r2SCAN meta-GGA run on CdSnO3 in Pnma, (100) surface, 5.6 Å film finished: ionisation energy = 6.43 eV